SevenNet-l3i5 (machine-learned potential) predicts that a neutral Ti vacancy in ZrTiS4 (P-3m1) (24-atom cell, from the pure elements) (remark: doubtful: it includes the strain energy of another functional's geometry) has a ΔE$_f$ of 7.4 eV.